Calculated properties

Calculations on a 2-atom Mo cluster on Si(100)-(2×1):Cl with one Cl on each dimer atom (lowest-energy motif found, surface reactions not excluded) with r2SCAN+rVV10 (remark: this method missed its lab check; may include a change of the surface itself; it reacts with the surface, and a lower structure may well be missing) yield an energy per atom relative to the bulk metal of 2.07 eV and a binding energy per atom against free atoms (positive if bound) of 3.92 eV.